Computed values

[r²SCAN] boundary diffusion of P along the commensurate (coincidence) Ir(111)/3C-SiC(111) interface, Si termination, periodic interface cell with 4:3 surface cells, 30° between the lattices, SiC strain 1.9% × 1.9% (remark: this method missed its lab check; an idealized interface): P_Ir–V_Ir pair migration barrier along [1̄01] = 2.07 eV, P_Ir–V_Ir pair migration barrier along [12̄1] = 2.07 eV, P interstitial(cy) migration barrier along [1̄01] = 1.44 eV, P interstitial(cy) migration barrier along [12̄1] = 1.44 eV